formula	space group	case	theory	remark	substitution energy [eV]
rhombohedral Al2Ga4N3P3	R3	point defect As_N, 1 in 6	N12	-	-0.18
In2Te3	Cm	Se substituting for Te (3-fold site), 1 in 21	HSE06	doubtful: it includes the strain energy of another functional's geometry	-0.28
AuInSn	F-43m	Hg substituting for In, 1 in 8	HSE06	-	0.26
monoclinic FePSe	P21/c	point defect Si_P, 1 in 12	GGA-PBEsol	-	0.84
orthorhombic O3SnSr	Imma	point defect Y_Sr, 1 in 6	PET-OMat-S (machine-learned potential)	-	-1.05
WAs2	C2/m	Li substituting for W, 1 in 12	r²SCAN	-	-0.54
tetragonal MoNTa	P4/nmm	point defect Sc_Ta, 1 in 8	r2SCAN+SOC	-	-1.74
Hf5Ge3	P63/mcm	Pb substituting for Hf (8-fold site), 1 in 20	GGA-PBEsol	doubtful: two programs disagree under PBEsol	3.24